Simulation summary

DFT (r2SCAN) run on NaCl-type CCr, -3% isotropic strain within the (001) plane finished: N(E) within ~0.2 eV of E_F = 0.351 states/eV per atom, mean Fermi velocity ⟨v_F⟩ = 3.605 10⁵ m/s, highest spin moment of any atom = 2.086 Bohr magnetons
BLYP run on CuV₅ (No. 123), with the lattice vectors of Nb₅Cu finished: N(E) within ~0.2 eV of E_F = 1.613 states/eV per atom
hybrid DFT (HSE06) run on Al₃CuMo₂ (No. 123) finished: N(E) within ~0.2 eV of E_F = 0.394 states/eV per atom
r2SCAN+D3(BJ) run on NbSn2SSe5 (P3m1) finished: N(E) within ~0.2 eV of E_F = 0.278 states/eV per atom
OFR2 run on AgAuInNi₂ (No. 160) finished: N(E) within ~0.2 eV of E_F = 0.889 states/eV per atom
hybrid DFT (HSE06) run on Ba₂BiNi₄Sn₃ (No. 115) finished: N(E) within ~0.2 eV of E_F = 0.403 states/eV per atom
hybrid DFT (HSE06) run on AgPd₂Zn (No. 225), with the lattice vectors of MgPd₂Ag finished: N(E) within ~0.2 eV of E_F = 0.138 states/eV per atom
DFT (PBEsol) run on AgAuMg₂O₄ (No. 65) finished: N(E) within ~0.2 eV of E_F = 0.366 states/eV per atom
DFT (r2SCAN) run on Ti₂V₆Zr (No. 12), pressure: 15 GPa finished: N(E) within ~0.2 eV of E_F = 1.375 states/eV per atom
DFT (PBEsol) run on Ag₂Hf₅Ta (No. 115), -1.2% [001] uniaxial strain finished: N(E) within ~0.2 eV of E_F = 0.929 states/eV per atom, total energy per atom referenced to zero strain = 2.216 meV atom⁻¹, axial stress under uniaxial loading (tensile positive) = -3.044 GPa
rev-vdW-DF2 run on ReMo2Se4Te2 (P3m1) finished: N(E) within ~0.2 eV of E_F = 0.438 states/eV per atom, near-E_F spin polarization = 10.67 %
mBEEF run on AsP₃Pd₂Sr (No. 44), +0.8% isotropic strain within the (010) plane finished: N(E) within ~0.2 eV of E_F = 0.209 states/eV per atom, total energy per atom referenced to zero strain = 1.320 meV atom⁻¹, average in-plane stress (σ_xx + σ_yy)/2 (tensile > 0) = 1.341 GPa